{"compound": "Sb-for-Si substitution at the Ti(0001)/Si-terminated CoSi₂(111) CSL interface", "system": "solute coverage 1 atom per 0.86 nm², 7:12 coincidence cell, 10.9° rotation, Ti strained -2.2% and -2.2%", "method": "RPBE", "remark": "the same calculation in r2SCAN missed its lab check; an idealized interface, with no sites tried inside the Ti; the partner has distorted; the fracture surfaces are metastable; the interface was relaxed in a higher electronic state; the conductor would break within itself first", "free-surface minus interface segregation energy per solute atom (Rice-Wang, negative = embrittling), with the solute on the Ti fracture surface [eV]": -1.99}
{"compound": "Mo at the coincidence-site interface formed by Ru(0001) and WC-structure TaN(0001) with N termination", "system": "1 solute per 1.01 nm², 16:13 surface unit cell match, twist angle 13.9°, TaN strain 2.2% and 2.2%", "method": "DFT-r2SCAN", "remark": "this method missed its lab check; an idealized interface, with no sites tried inside the TaN; the fracture surfaces are metastable", "free-surface minus interface segregation energy per solute atom (Rice-Wang, negative = embrittling), with the solute on the Ru fracture surface [eV]": 0.47, "solute-induced change in work of separation, with the solute on the Ru side after fracture [J/m^2]": 0.07}
{"compound": "Cr at the coincidence interface of Ru(0001) with Si-terminated 3C-SiC(111)", "system": "one solute atom per 0.76 nm², matched at 4:3 surface cells, rotated by 30°, SiC strained by 1.4% and 1.4%", "method": "DFT-PBEsol", "remark": "the same calculation in r2SCAN missed its lab check; an idealized interface, with no sites tried inside the SiC", "free-surface minus interface segregation energy per solute atom (Rice-Wang, negative = embrittling), with the solute on the Ru fracture surface [eV]": -0.36}
{"compound": "Hf segregant at the Ti-terminated Cu(111)/TiN(111) coincidence interface", "system": "1 solute per 0.66 nm², 4:3 surface unit cell match, twist angle 30°, TiN strain -2.4% and -2.4%", "method": "DFT-PBEsol", "remark": "the same calculation in r2SCAN missed its lab check; an idealized interface, with no sites tried inside the TiN; the conductor would break within itself first", "change in Griffith work of interfacial separation per solute atom (Rice-Wang, negative if embrittling), solute on the TiN fracture surface [eV]": 1.20}
{"compound": "Ru substituting for Al at the coincidence interface of NiAl(110) with Ta-terminated WC-type TaN(0001)", "system": "1 solute per 1.51 nm², 13:20 surface unit cell match, twist angle 16.1°, TaN strain 1.5% and -0.6%", "method": "DFT-PBEsol", "remark": "the same calculation in r2SCAN missed its lab check; an idealized interface, with no sites tried inside the TaN; the conductor would break within itself first", "change in Griffith work of interfacial separation per solute atom (Rice-Wang, negative if embrittling), solute on the TaN fracture surface [eV]": 2.08}
{"compound": "interstitial C at the coincidence interface of C54 TiSi2(001) with two sheets of graphene", "system": "solute density 1 per 0.59 nm², commensurate at 1:4 surface cells, rotated through 0.1°, graphene lattice strained by -2.8% and -3.4%, axes labelled so a < b < c", "method": "RPBE+D4", "remark": "the same calculation in r2SCAN missed its lab check; an idealized interface, with no sites tried inside the graphene; may depend strongly on the coverage; the fracture surfaces are metastable", "change in Griffith work of interfacial separation per solute atom (Rice-Wang, negative if embrittling), solute on the TiSi₂ fracture surface [eV]": -0.72}
{"compound": "B at the Σ11 (113)[11̄0] symmetric tilt grain boundary of fcc Ag", "system": "solute coverage of one atom per 0.70 nm²", "method": "DFT-PBEsol", "remark": "only its sign in r2SCAN was checked against measurements", "Δ(2γ_int) per solute atom in the Rice-Wang model, solute at its most stable site on either fracture surface (negative = embrittling) [eV]": 0.39}
{"compound": "Ru substituting for Ni at the (111) twin boundary in MnP-type NiSi", "system": "one solute atom per 1.14 nm²", "method": "DFT-PBEsol", "remark": "not checked against measurements; the cut leaves faces that lie above the crystal's plain ones", "Δ(2γ_int) per solute atom in the Rice-Wang model, solute at its most stable site on either fracture surface (negative = embrittling) [eV]": 0.29}
{"compound": "Ta_Si at the (113) twin boundary in C54 TiSi₂", "system": "A = 0.72 nm² per solute, unit cell set with c > b > a", "method": "RPBE", "remark": "not checked against measurements; the fracture surfaces are metastable", "Rice-Wang strengthening energy per solute atom (positive = strengthening, negative = embrittling), solute left at its as-cleaved site [eV]": 0.96}
{"compound": "Si impurity at the fcc Cu Σ9[11̄0](111)/(1̄1̄5) asymmetric tilt grain boundary", "system": "solute coverage of one atom per 1.00 nm²", "method": "DFT-PBEsol", "remark": "only its sign in r2SCAN was checked against measurements", "Δ(2γ_int) per solute atom in the Rice-Wang model, solute at its most stable site on either fracture surface (negative = embrittling) [eV]": -0.17}
{"compound": "nickel at the coincidence-lattice interface between the (111) face of Rh and the (001) face of TiN", "system": "1 solute per 1.00 nm², 16:11 surface unit cell match, twist angle 4.3°, TiN strain 2.4% and -0.8%", "method": "DFT-r2SCAN", "remark": "this method missed its lab check; an idealized interface, with no sites tried inside the TiN; the host has moments that may be an artifact", "free-surface minus interface segregation energy per solute atom (Rice-Wang, negative = embrittling), with the solute on the Rh fracture surface [eV]": -0.02, "solute-induced change in work of separation, with the solute on the Rh side after fracture [J/m^2]": 0.00}
{"compound": "In-segregated Cu(111)/3C-SiC(1̄1̄1̄) coincidence interface, C-terminated", "system": "1 solute per 0.72 nm², 13:9 surface unit cell match, twist angle 13.9°, SiC strain -1.4% and -1.4%", "method": "DFT-PBEsol", "remark": "the same calculation in r2SCAN missed its lab check; an idealized interface, with no sites tried inside the SiC; includes a transfer of charge that parted faces wouldn't have", "change in Griffith work of interfacial separation per solute atom (Rice-Wang, negative if embrittling), solute on the SiC fracture surface [eV]": -2.06}